With rev-vdW-DF2, we obtain for the band of the O-H stretch of hydrogen-bonded OH bonded to Si (the higher in wavenumber of 2 such; one mode per cell) at the reacting site after the step Hf-O-H* + InMe3 → Hf-O-InMe2* + CH4 (earlier: HfCl4 binds at O-H and loses Cl as HCl, then H2O replaces the grafted group's Cl with OH, releasing HCl (three times)) on α-cristobalite SiO2(101) with 4.9 single silanols per nm² (1.6 nm² cell) (remark: not checked against measurements; the product may have lower forms) an infrared intensity (per cell, field normal to the surface) of 180 km/mol.
With DFT-HSE06, we obtain for C on O's site in hexagonal La2O3 (space group P-3m1) (net spin 2 μB at charge +2 and 1 μB at charge +1) (remark: one charge is never the lowest (negative U); such values missed their lab check) a relaxation energy (charge +2, from the geometry of charge +1) of 1.03 eV, a Huang Rhys factor (charge +2, from the geometry of charge +1) of 36, an effective phonon energy (charge +2, along the +2/+1 configuration coordinate) of 24 meV, a relaxation energy (charge +1, from the geometry of charge +2) of 1.04 eV, a Huang Rhys factor (charge +1, from the geometry of charge +2) of 36 and an effective phonon energy (charge +1, along the +2/+1 configuration coordinate) of 23 meV.
With DFT-r2SCAN, we obtain for a Pt atom occupying a Si lattice site (Pt(Si)) in orthorhombic Si2CN4 (space group Aea2, orthorhombic) a distance from the Pt atom to its nearest neighbour, N (charge -1) of 2.02 Å, a displacement of the Pt atom from the lattice site (charge -1) of 0.55 Å, a distance from the Pt atom to its nearest neighbour, N (charge -2) of 2.06 Å, a displacement of the Pt atom from the lattice site (charge -2) of 0.65 Å, a distance from the Pt atom to its nearest neighbour, N (charge -3) of 2.03 Å and a displacement of the Pt atom from the lattice site (charge -3) of 0.95 Å.
Calculations on tetragonal P42/nmc ZrO2 with Ho substituting 12.5% of the cation sites and charge-compensating vacancies on 3.12% of the O sites (zero stress, one Zr28Ho4O62 special quasirandom structure (SQS)) with DFT-HSE06 (remark: the same calculation in r2SCAN+rVV10 missed its lab check) yield a mean static permittivity (at fixed strain) of 33.9, a lowest principal static permittivity (at fixed strain) of 30.3, a middle principal static permittivity (at fixed strain) of 33.8 and a highest principal static permittivity (at fixed strain) of 37.6.
Calculations on randomly distributed substitutional Rh on Cu sites in tetragonal CuAl2 (space group I4/mcm, tetragonal) (11.9 defects per 100 lattice sites, i.e. 36% of the Cu sublattice) with r2SCAN on PBEsol geometries yield a rough share of the projected density of states at the Fermi level (on Cu) of 29 %, a rough share of the projected density of states at the Fermi level (on Al) of 38 % and a rough share of the projected density of states at the Fermi level (on Rh) of 33 %.
With RPBE on rescaled rev-vdW-DF2 geometries, we obtain for one Zn-for-Al substitution 5.7 Å deep in NiAl(100) with Al termination (remark: the same calculation in rev-vdW-DF2 missed its lab check on pure metals; the clean slab may be magnetic) a substitution energy (Zn taken from solid Zn, Al returned to solid Al) of 0.78 eV.
Calculations on the band of the Mo-O stretch of O bonded to Ir and Mo (one mode per cell) at the reacting site after the step MoO2Cl2 → MoOCl2* + O* on uncovered (111) face of iridium (1.0 nm² per periodic cell) with rev-vdW-DF2 (remark: not checked against measurements; the product may have lower forms) yield an infrared intensity (per cell, field normal to the surface) of 0.8 km/mol.
Calculations on a Se atom occupying an O lattice site (Se(O)) in bixbyite In2O3 (total magnetization (μB): 0 for q = +4, 1 for q = +3) with DFT-r2SCAN (remark: it has rearranged away from the named sites; one charge is never the lowest (negative U); this method missed its lab check) yield a transition level above valence band (+4/+3) of 1.09 eV and a transition level below conduction band (+4/+3) of 0.58 eV.
With harmonic transition-state theory on r2SCAN+rVV10//rev-vdW-DF2, we obtain for the reaction Ni(dmap)2* → Ni(CH3N(CH3)CHCH(CH3)O)(dmap)* + H* on Ni/Si-terminated NiSi(111) precovered with 2.6 H per nm² (1.54 nm² cell, dmap: 1-dimethylamino-2-propoxide) (remark: the same calculation in rev-vdW-DF2 missed its lab check on clean surfaces' barriers; may be too fast, as any rise to the separated fragments isn't counted; further bonds break past the saddle) a log10 of the forward rate constant in s⁻¹ (200 °C) of -7.6, a log10 of the forward rate constant in s⁻¹ (300 °C) of -3.8, a log10 of the forward rate constant in s⁻¹ (400 °C) of -1.1 and a log10 of the reaction probability per collision from the gas (300 °C, if the layer doesn't block it) of 0.0.
Calculations on a Si vacancy with added 3 H near the interface of nitrided SiO2 on 4H-SiC(11-20) (2.2 Å on the 4H-SiC side of interface 1) with DFT-r2SCAN (remark: one site in one model; a metastable level in HSE06; the defect moves or rebonds away from this site; includes a wider rearrangement of the stack; its depth differs with its charge; the same calculation in HSE06 missed its lab check) yield a transition level above valence band of 4H-SiC (+3/+2) of 0.15 eV.
Calculations on Ba-substituted polar orthorhombic HfO2 with Ba on 6.25% of cation sites and 3.12% of the O sites vacant to compensate it ((111) film, equibiaxial strain 0%, one SQS realization (Hf30Ba2O62), lowest unconstrained path found for polarization switching in 32 f.u.) with DFT (LDA) (remark: not checked against measurements) yield a switching barrier of 24.5 meV per formula unit.
Calculations on a Ga atom (bonded to 4 O; 3.87 Å from the defect) at an O vacancy (charge 0; the missing O was bonded to 1 In, 1 Ga and 1 Zn; nearest metals In at 1.8 Å, Ga at 2.5 Å, Zn at 2.6 Å, Zn at 2.7 Å and In at 3.3 Å) in amorphous In-Ga-Zn oxide (In:Ga:Zn = 3:2:1) with LAK on r2SCAN geometries (remark: such values missed their lab check; a learned potential made the glass; it may ionize in a larger cell) yield a quadrupole coupling C_Q of ⁷¹Ga of 10.4 MHz.
With r2SCAN + harmonic transition-state theory, we obtain for an intact Si-O bond near the Si4O5N2/Si interface on the (001) face (1.4 Å into the amorphous Si4O5N2 from interface 1, total charge 0, reaction: among the atoms of Si-O + HF, a step that breaks F-H and forms Si-F and O-H) (remark: one path at one site in one model; a more direct path may be much lower; only H's modes are counted; no tunnelling; not checked against measurements) a kinetic isotope effect on the forward rate, hydrogen over deuterium (at 125 °C) of 3.1, a kinetic isotope effect on the forward rate, hydrogen over deuterium (at 400 °C) of 2.1, a kinetic isotope effect on the reverse rate, hydrogen over deuterium (at 125 °C) of 3.3 and a kinetic isotope effect on the reverse rate, hydrogen over deuterium (at 400 °C) of 2.2.
With r2SCAN+rVV10, we obtain for a free-standing (001) film of 6 cation layers cut from polar orthorhombic (Pca21) HfO2 (polar axis c, 1×2 cell, with 1 × (F⁻ added on the positive face and O replaced by F on the negative face) per 52 Å² cell) (remark: not checked against measurements; includes the effect of the field from its faces' net charge) an excess stress per face along the cell's 5.01 Å edge (positive if tensile) of -1.68 N/m, an excess stress per face perpendicular to the cell's 5.01 Å edge (positive if tensile) of 2.42 N/m and a magnitude of the shear excess stress per face along the cell's 5.01 Å edge of 1.10 N/m.
Calculations on the etch step (*Ge)(*GeH)Ge(OH)2 + H2O(g) + NH3(g) → (*Ge)Ge(OH)3 + *GeH2 + NH3(g) (H2O breaking the Ge-Ge chain bond, with NH3 as the proton's relay; once the site has reacted with 1 H2O) on (110) surface of germanium with every outermost atom terminated by a single hydrogen atom (A_cell = 1.36 nm²) with RPBE//r2SCAN+rVV10 (remark: r2SCAN+rVV10 missed its lab check on barriers) yield an activation barrier (from the adsorbed state) of 1.94 eV, a transition-state energy (relative to the separated reactants) of 1.57 eV and a reverse barrier (from the adsorbed products) of 0.40 eV.
With r2SCAN ΔSCF on r2SCAN+rVV10 geometries, we obtain for a surface Si atom (bonded to Si and 4 Ti, and to 2 C and Co of the adsorbate; level with the adsorbate-free surface's top heavy atom) beside intact adsorbed dicobalt hexacarbonyl tert-butylacetylene on TiSi2(001) (Strukturbericht C54, clean surface) (adsorbate coverage of 0.64 per nm²) (remark: its lab check passed, but had no case like this; the thin slab distorts; the surface is metastable, as it has a lower form; partly dissociated, with a bond stretched by over 18%) a core-level Si 2p3/2 binding energy (from the Fermi level, calibrated to one measured line) of 99.67 eV, a core-level Si 2p3/2 binding-energy shift (relative to the substrate's own line) of 0.70 eV, an initial-state part of the Si 2p3/2 shift (relative to the substrate's own line) of 0.59 eV and a final-state (screening) part of the Si 2p3/2 shift (relative to the substrate's own line) of 0.11 eV.
With LAK on r2SCAN geometries, we obtain for an In atom (with a share of the trapped electrons; neighbours O at 2.11, 2.14, 2.20 and 2.38 Å; nearest metal Ga at 2.75 Å; 5.27 Å from the defect) at interstitial H (charge -1; as a hydroxyl; nearest metals Zn at 2.4 Å, Zn at 2.4 Å, Zn at 2.4 Å, Ga at 2.6 Å and In at 2.7 Å) in amorphous 5:1:6 indium-gallium-zinc oxide (remark: such values missed their lab check, which had only other elements; a learned potential made the glass; it may ionize in a larger cell; metals trap two of the electrons, and in HSE06 such forms are almost never as stable as charge +1; includes a lasting rearrangement of the glass) a quadrupole coupling C_Q of ¹¹⁵In of 85 MHz and a field-gradient asymmetry η of 0.54.
With harmonic transition-state theory on r2SCAN+rVV10//rev-vdW-DF2, we obtain for the decomposition of Al(C2H5)3* to Al(C2H5)2* + C2H5* on F-covered Al/Rh-terminated RhAl(110) at 9.9 F/nm² (slab cell with a surface area of 1.01 nm²) (remark: the same calculation in rev-vdW-DF2 missed its lab check on clean surfaces' barriers; the surface itself rearranges; the layer rearranges into a lower form than its reference; it may split as it lands; the layer has a lower arrangement that the search missed; counts from the reactant's rearranged layer; the top may be too high, as its layer is in a higher form than the reactant's; the search may have missed a lower arrangement of the layer; may include a further rebuilding of the surface; may be too fast, as any rise to the separated fragments isn't counted) a log10 of the forward rate constant in s⁻¹ (200 °C) of 10.6, a log10 of the forward rate constant in s⁻¹ (300 °C) of 10.9 and a log10 of the forward rate constant in s⁻¹ (400 °C) of 11.1.
Calculations on a Cr atom occupying an Y lattice site (Cr(Y)) in trigonal YOF with DD-RSH-CAM yield a distance from the Cr atom to its nearest neighbour, O (charge -3) of 2.03 Å and a displacement of the Cr atom from the lattice site (charge -3) of 0.76 Å.
With r2SCAN with semicore states, we obtain for an O atom (bonded to 1 Ga and 3 Zn at 1.87 to 2.08 Å) in a-GaZnO (Ga:Zn = 1:2) (defect-free, melt-quenched sample 5) (remark: such values missed their lab check; a learned potential made the glass) a quadrupole coupling C_Q of ¹⁷O of -3.63 MHz.
With rev-vdW-DF2, we obtain for TaBr5 adsorbed on the Al-terminated (110) face of Al3Ta after preadsorption of 3.6 CH3CH(CH2)CH3 species per nm² (slab cell with a surface area of 1.4 nm²) (remark: this method missed its lab check on clean surfaces; it binds differently on the clean surface) a change in adsorption energy from the clean surface (positive if weaker) of 1.91 eV.
With DFT-HSE06, we obtain for monoclinic (P21/c) Hf0.75Zr0.25O2 with Ge on 6.25% of the cation sites (stress-free, one quasi-random Hf23Zr7Ge2O64 cell) (remark: not checked against measurements) a calculated band gap (counting any defect levels) of 5.4 eV.
With DFT (LDA), we obtain for polar orthorhombic Hf0.75Zr0.25O2 (space group 29) with a cation-site Si fraction of 3.12% (σ = 0, Hf23Zr8SiO64 SQS (one configuration), monodomain, direction 1 = longest axis, direction 3 = +P defined from the fluorite structure) (remark: not checked against measurements) an elastic constant C11 of 378 GPa, an elastic constant C22 of 399 GPa, an elastic constant C33 of 394 GPa, an elastic constant C23 of 140 GPa, an elastic constant C13 of 124 GPa and an elastic constant C12 of 150 GPa.
Calculations on a Zr atom (bonded to 5 O at 2.01 to 2.33 Å and 1 Hf at 3.63 Å; 1.9 Å from the defect's centre; 3.7 Å into the amorphous Hf0.5Zr0.5O2 from the interface) at an O vacancy (charge 0; 2.7 Å into the amorphous Hf0.5Zr0.5O2 from the interface) in a stack of amorphous SiO2 with an amorphous Hf0.5Zr0.5O2 overlayer with r2SCAN ΔSCF on HSE06 geometries (remark: atoms' shifts narrowly missed their lab check; one small model of the interface) yield a core-level Zr 3d binding-energy shift (relative to the same atom without the defect) of -1.14 eV.
Calculations on gaseous CoH(PF3)3 with PW6B95-D3(BJ)//ωB97X-D3(BJ) yield an energy of the triplet relative to the singlet of 20.4 kJ/mol.
Calculations on the dissociation equilibrium [Sn(NH2OH)(H2O)4]²⁺ ⇄ H⁺ + [Sn(NH2OH)(OH)(H2O)2]⁺ + H2O in aqueous medium (ligand, in any protonation state: hydroxylamine) with PBE0-D3(BJ)/SMD//B3LYP-D4 with 12 explicit outer waters (remark: the same calculation in ωB97M-V/SMD missed its lab check; the method's mean absolute error on like measurements is 2.2 log units) yield a pKa at 25 °C of -0.1.
Calculations on (Al,Nb)-codoped HfO2 in the non-polar Pbcn phase, with Al on 6.25% and Nb on 6.25% of cation sites (lattice-matched to the polar phase's (001) plane under -2% biaxial strain, own minimum-energy orientation, cation disorder from a single Hf28Al2Nb2O64 SQS) with r2SCAN+rVV10 yield an effective coordination number of O of 2.9 and a mean bond length of O of 2.059 Å.
Calculations on Sr-substituted polar orthorhombic Hf0.25Zr0.75O2 with Sr on 6.25% of cation sites and 3.12% of the O sites vacant to compensate it (σ = 0, Zr23Hf7Sr2O62 SQS (one configuration), monodomain, direction 1 = longest axis, direction 3 = +P defined from the fluorite structure) with DFT (LDA) (remark: not checked against measurements) yield an elastic constant C11 of 366 GPa, an elastic constant C22 of 347 GPa, an elastic constant C33 of 347 GPa, an elastic constant C23 of 119 GPa, an elastic constant C13 of 126 GPa and an elastic constant C12 of 152 GPa.
With optB88-vdW on rev-vdW-DF2 geometries, we obtain for an ordered monolayer of the carboxylic acid C19H38O2 (R-COOH → RCOO* + H*, R = octadecyl, H* on a surface anion) on uncoated RuO2(110) substrate (2-molecule cell, 5.1 molecules/nm²) (remark: this kind of calculation missed its lab check; r2SCAN+rVV10's magnetism here may be an artefact; such changes were mostly too negative; noisy by about 0.05 eV; not every molecule is bonded to the surface; protons moved, so the layer isn't quite the equation's product; without spin, though the layer may be magnetic) a change in work function on coating of -1.18 eV.
Calculations on the band of the Si-Cl stretch of Cl bonded to Si (the higher in wavenumber of 2 such; one mode per cell) on (2×1)-reconstructed Si(100) surface with each dimer atom capped by a single Cl (1.2 nm² per periodic cell) with rev-vdW-DF2 yield a harmonic wavenumber of 567 cm-1.
With r2SCAN + T-matrix and Boltzmann transport, we obtain for a B atom occupying an O lattice site (B(O)) in rhombohedral ZnInGaO4 (space group R3m, rhombohedral) (site: O, ordered, coordinated by 3 Ga + 1 Zn, charge +3, B relaxed off the lattice site, akin to an interstitial adjacent to a vacancy, no free-carrier scattering, 1e20 defects/cm³) (remark: this method missed its lab check on dopants that give free carriers; the defect's scattering is probably a little low; the real, disordered material conducts heat much less well; its structure depends on the supercell's size) a mean phonon-defect scattering rate (0.5 THz) of 0.17 ns⁻¹, a mean phonon-defect scattering rate (1 THz) of 3.1 ns⁻¹, a mean phonon-defect scattering rate (1.5 THz) of 21 ns⁻¹, a mean phonon-defect scattering rate (2 THz) of 81 ns⁻¹, a mean phonon-defect scattering rate (3 THz) of 140 ns⁻¹ and a mean phonon-defect scattering rate (4 THz) of 160 ns⁻¹.
With r2SCAN+rVV10 + transition-state theory with a kT/h prefactor, we obtain for a near-interface O vacancy at SiO2 on fully relaxed Si0.5Ge0.5(001) (0.1 Å into the Si0.5Ge0.5 from interface 1, total charge 0, reaction: Si-Si + H2 → Si-H + H-Si) (remark: one path at one site in one model; the reactants have a lower arrangement; not checked against measurements) a log10 of the zero-point-corrected forward rate per second (at 125 °C) of -4.5 and a log10 of the zero-point-corrected forward rate per second (at 400 °C) of 2.9.